Calculated properties

[HSE06] Sc₂HfB₆ (#191), neutral vacancy on the Sc sublattice (V(Sc)), vs. pure elements, 27 atoms/cell (remark: doubtful: it includes the strain energy of another functional's geometry): energy of formation = 5.59 eV
[r²SCAN] Y₃IrPd₂Al₃ (101̄0) (#189), 12.1 Å thick layer: surface energy γ = 1.38 J m-2
[r²SCAN] niobium oxydibromide, In-on-Nb substitution (In(Nb)) in a sheet, 1 of 8 replaced: conduction band minimum below the vacuum level = 5.16 eV
[r²SCAN] ordered In₀.₂₅Ga₀.₇₅P (#38), Te-on-P substitution (Te(P)) (next to 4 Ga), 1 of 16 replaced: lattice parameter a = 3.978 Å, unit cell dimension b = 7.952 Å, c-axis length = 11.26 Å, mean dopant-site bond length (CN = 4) = 2.717 Å, relative change in volume per atom = 3.140 %
[r²SCAN+D3(BJ)-ATM] ScNbRuRh (110) (#216), 11.2 Å thick layer: WF = 4.22 eV
[AM05] rock-salt HfC (Fm-3m): DOS within ~0.4 eV of EF = 0.142 states/eV per atom
[r²SCAN] MgZnO2 (I41/amd), (001) surface, 10.6 Å film: E_vac − E_VBM = 4.59 eV
[rev-vdW-DF2] MgInAlO₄ (#8), neutral vacancy on the Al sublattice (V(Al)) (4-fold site), supercell of 28 atoms: cell spin magnetic moment = 2.999 μB, maximum spin magnetic moment on a single atom = 0.590 μB
[r²SCAN] CoCuAl (#11): lattice parameter a = 3.884 Å, unit cell dimension b = 3.129 Å, c-axis length = 6.320 Å
[r²SCAN] KTl (#194): lattice parameter a = 5.379 Å, c-axis length = 12.44 Å, crystallographic density Dx = 5.187 g/cc, average nearest-neighbour interatomic distance = 3.392 Å, minimum nearest-neighbour distance = 3.106 Å
[r²SCAN] ordered Ga₀.₂₅Al₀.₇₅P₀.₅As₀.₅ (#160), neutral interstitial F (Fᵢ), supercell of 32 atoms: maximum change in position of a host atom = 0.461 Å
[optPBE-vdW] Po (Pm-3m): calculated E_gap = 0.00 eV; vs expt.: band gap 0 eV (metallic, no gap)